Calculated properties

We ran LAK on r²SCAN geometries on a metal with a share of the trapped electrons at an O vacancy (charge 0) in amorphous InGaZnO4 (cooled at 270 K/ps) (remark: such values missed their lab check, which had only other elements; a learned potential made the glass; some sites aren't minima in HSE06; some sites include a lasting rearrangement of the glass) and found that its mean abs(C_Q) of ¹¹⁵In bonded to 5 O (7 sites) is 234 MHz.